Calculated properties

single Ru adatom at an A step (square microfacet) of Ru(0001) whose edge carries Al in every third site by RPBE (remark: the same calculation in r2SCAN+rVV10 missed its lab check on barriers; the added element's arrangement is assumed) => EES (exchange), descent saddle relative to terrace saddle -0.049 eV
Cl_O in amorphous In-Ga-Zn-O (In:Ga:Zn = 2:3:1), average over sites by HSE06 (relaxed in HSE06) (remark: a learned potential made the glass; not checked against measurements; a lower hop is often missed; one hop doesn't show how mobile it is; the sites that gave a value needn't be typical) => lowest Cl hopping barrier, q = +1 1.26 eV
thermal-mode ALD Ir on Ir(111) (precursor: Ir(CH2CHCH2)(CO)3, co-reactant: CH3CH(CH3)OH), doses: 10 Pa for 2 s then 100 Pa for 10 s, with 5 s purges by a mean-field microkinetic model on RPBE//rev-vdW-DF2 (worse than guessing on published processes) (remark: this model missed its lab check; the model has no sink for the precursor's carbon, so any that stays limits growth; unlimited, CVD-like growth from an endless supply of gas, with solid C favoured) => net Ir deposition per ALD cycle at 200 °C 1.5 atoms/nm², net Ir deposition per ALD cycle at 300 °C 41 atoms/nm², net Ir deposition per ALD cycle at 400 °C 1900 atoms/nm²
α-cristobalite SiO2(101) with a single-silanol density of 4.9 nm⁻², band of the O-H stretch of weakly hydrogen-bonded OH bonded to Si (the lower in wavenumber of 2 such; one mode per cell) at the reacting site before the step O-H* + Ru(EtCp)(dmpd) → O-Ru(EtCp)* + Hdmpd (dmpd = 2,4-dimethylpentadienyl), cell area 1.6 nm² by GGA-PBEsol (remark: such values missed their lab check in r2SCAN+rVV10) => harmonic vibrational frequency 3493 cm⁻¹